When Al3S2 (space group R-3m) is calculated with HSE06, the atomic volume is 16.9 Å3/atom.